Simulation summary

| formula | space group | functional | lattice constant a [Å] | lattice constant c [Å] |
|---|---|---|---|---|
| AlFe2Ga2Lu | P6/mmm | PBE | 8.976 | 4.082 |